Computed values

Within DFT-r2SCAN, Cl substituting for Co at the Σ5 (310)[001] symmetric tilt grain boundary in fluorite CoSi2 (substituting for Co 2.0 Å from the boundary plane, one solute atom per 0.89 nm²) (remark: not checked against measurements) is found to have an E_seg relative to a substitutional site in bulk CoSi2 (negative if bound) of -0.29 eV.